Calculated properties

LAK gives LiRh3 (Imm2) (remark: not checked against measurements) a Fermi surface area summed over both spins of 47.1 Å⁻², a mean Fermi velocity of 5.98 ×10⁵ m/s and a density of states at the Fermi level of 0.770 states/(eV atom).
LAK gives Lu2Ni2Al (Immm) (remark: not checked against measurements) a Fermi surface area summed over both spins of 22.4 Å⁻², a mean Fermi velocity of 5.43 ×10⁵ m/s and a density of states at the Fermi level of 0.494 states/(eV atom).
HSE06 gives D1a WNi4 (remark: not checked against measurements; this method has a lower state, which isn't used) a Fermi surface area summed over both spins of 25.7 Å⁻², a mean Fermi velocity of 4.25 ×10⁵ m/s and a density of states at the Fermi level of 0.488 states/(eV atom).